{"formula": "rhombohedral Br1 Cs1 F6", "sg": "R-3m", "xc": "RS-DDH", "calculated band gap [eV]": 7.05}
{"formula": "CaFeAgSi2", "sg": "I-4m2", "xc": "PBEsol+SOC", "remark": "not the ground state", "calculated band gap [eV]": 0.00}
{"formula": "cubic Cr4 Pt1 Rh1", "sg": "F-43m", "xc": "TM", "calculated band gap [eV]": 0.00}
{"formula": "monoclinic Al3 C1 N1 P2 Si1", "sg": "Pm", "xc": "hybrid DFT (HSE06)", "calculated band gap [eV]": 1.28}
{"formula": "monoclinic Al1 Cu4 Li1", "sg": "C2/m", "case": "ε_[001] = +2%, uniaxial", "xc": "HISS", "remark": "doubtful: it relaxed to a cell whose proportions differ from the given one's by over 8%", "calculated band gap [eV]": 0.00}
{"formula": "monoclinic Se2 Si1", "sg": "P2_1/c", "xc": "r2SCAN+D3(BJ)", "calculated band gap [eV]": 2.68, "expt.": "Se2 Si1 (phase not stated): band gap 2.4 eV"}
{"formula": "HfRuGe", "sg": "Pnma", "case": "+1% biaxial strain in the (100) plane, other dimensions held", "xc": "hybrid DFT (HSE06)", "calculated band gap [eV]": 0.00}
{"formula": "monoclinic C1 Cu1 N1 O1", "sg": "Cm", "case": "ε_[010] = +2.4%, uniaxial", "xc": "DFT (PBEsol)", "calculated band gap [eV]": 2.26}
{"formula": "monoclinic Li2 Te3 U1", "sg": "C2/m", "xc": "PBEsol+U", "calculated band gap [eV]": 0.00}
{"formula": "monoclinic Ge1 S4 Se2 Sn2", "sg": "C2/m", "case": "at the lattice parameters of HfSn2S4Se2", "xc": "HSE06+D3", "calculated band gap [eV]": 1.53}
{"formula": "YLuAl2O6", "sg": "P4/mmm", "xc": "OFR2", "calculated band gap [eV]": 3.04}
{"formula": "ErSb2O4Cl", "sg": "P4/mmm", "xc": "hybrid DFT (HSE06)", "calculated band gap [eV]": 1.76}
{"formula": "orthorhombic ordered Si0.5Ge0.4Sn0.1", "sg": "Imm2", "case": "at 2 GPa", "xc": "evGW0@r2SCAN", "calculated band gap [eV]": 0.56}
{"formula": "Ag2BaNb2O7", "sg": "I4/mmm", "xc": "evGW0@PBEsol", "calculated band gap [eV]": 2.29}
{"formula": "cubic Ba1 K1 P1", "sg": "F-43m", "case": "biaxial ε∥ = -2.4%, (110) plane", "xc": "hybrid DFT (HSE06)", "calculated band gap [eV]": 1.82}
{"formula": "tetragonal Ag1 Al1 O4 Si1", "sg": "I-4", "xc": "WC", "calculated band gap [eV]": 2.10}
{"formula": "rhombohedral Mo2 Ti2 V1", "sg": "R-3m", "case": "at 4 GPa", "xc": "hybrid DFT (HSE06)", "calculated band gap [eV]": 0.00}
{"formula": "triclinic S5 Se1 Sn4 Te2", "sg": "P1", "xc": "HSE06+D3(BJ)", "calculated band gap [eV]": 0.43}
{"formula": "triclinic Nb1 O6 Pb1 Ta1", "sg": "P1", "xc": "hybrid DFT (HSE06)", "calculated band gap [eV]": 4.01}
{"formula": "ZrRuCoMg", "sg": "F-43m", "case": "on the lattice of ZrRuCoAl", "xc": "vdW-DF2", "calculated band gap [eV]": 0.00}
{"formula": "rock-salt TaC", "case": "ε_[110] = +1.6%, uniaxial", "xc": "DFT (PBEsol)", "calculated band gap [eV]": 0.00}
{"formula": "V5MnFe4", "sg": "P4/mmm", "xc": "PBEsol+SOC", "calculated band gap [eV]": 0.00}
{"formula": "trigonal Mo3 S2 Te6 Ti1", "sg": "P3m1", "case": "at 4.5 GPa", "xc": "r2SCAN+rVV10", "calculated band gap [eV]": 0.00}
{"formula": "C20H12I2N4O4", "sg": "Cc", "xc": "PBEsol0", "calculated band gap [eV]": 2.72}